Simulation summary

gas-phase dissociative electron attachment e⁻ + MoO2(NMe2) → MoO(NMe2)⁻ + O
functional: CCSD(T)//ωB97X-D3(BJ)
remark: not checked against measurements; some of this molecule's thresholds have a large triples correction
0 K thermochemical threshold energy: 5.92 eV